HSE predicts that BiBa4Li4Sb3 (I4mm, #107) has a density of 5.091 g/cm³, a mean distance to the nearest neighbour of 3.107 Å, a lattice constant a of 7.021 Å, a lattice constant c of 15.24 Å, a mean distance from Bi to its 4 nearest neighbours of 2.983 Å and a mean distance from Sb to its 4 nearest neighbours of 2.938 Å. r²SCAN predicts that WLiNaO4 (R3, #146) has a density of 4.206 g/cm³, a mean distance to the nearest neighbour of 1.867 Å, a lattice constant a of 15.02 Å, a lattice constant c of 10.11 Å, a mean distance from Li to its 4 nearest neighbours of 1.958 Å and a mean distance from Na to its 4 nearest neighbours of 2.290 Å. HSE predicts that Rb2Al3 (I4/mmm) has a density of 2.571 g/cm³, a mean distance to the nearest neighbour of 3.059 Å, a lattice constant a of 6.360 Å, a lattice constant c of 16.09 Å and a mean distance from Al to its 4 nearest neighbours of 2.698 Å. HSE predicts that Ag3Cs3As2 (R-3m, #166) has a density of 5.317 g/cm³, a mean distance to the nearest neighbour of 3.016 Å, a lattice constant a of 6.520 Å, a lattice constant c of 22.20 Å and a mean distance from As to its 3 nearest neighbours of 2.546 Å. HSE06+D3 predicts that CaMgP2Te5Se (P1) has a density of 4.507 g/cm³, a mean distance to the nearest neighbour of 2.461 Å, a lattice constant a of 6.981 Å, a lattice constant b of 7.025 Å, a lattice constant c of 8.256 Å and a mean distance from Se to its nearest neighbour of 2.206 Å. GGA-PBEsol gives V2CuAu3 (Pm) a density of 13.81 g/cm³, a mean distance to the nearest neighbour of 2.704 Å, a lattice constant a of 4.756 Å, a lattice constant b of 4.597 Å, a lattice constant c of 4.776 Å and a β of the conventional cell of 119.4 °. r²SCAN predicts that In2RbCsAs2O (Cm, #8) has a density of 5.000 g/cm³, a mean distance to the nearest neighbour of 2.572 Å, a lattice constant a of 13.15 Å, a lattice constant b of 4.337 Å, a lattice constant c of 8.326 Å and a β of the conventional cell of 120.8 °. r²SCAN gives PbSnRu (Ima2, #46) a density of 11.43 g/cm³, a mean distance to the nearest neighbour of 2.811 Å, a lattice constant a of 5.860 Å, a lattice constant b of 6.521 Å, a lattice constant c of 6.497 Å and a mean distance from Sn to its 15 nearest neighbours of 3.285 Å.